Calculated properties

crystal; space group; case; method; result; observed
Pt2Mo-type VNi2; Immm; -; WC; "N(E) within ~0.2 eV of EF 0.856 states/eV per atom; ⟨vF⟩ 3.500 10⁵ m/s"; -
moganite (SiO2); -; biaxial ε∥ = -1.5%, (100) plane; r²SCAN; static dielectric constant 4; unstrained SiO2 (amorphous, vitreous silica): static permittivity = 3.8 (293 K)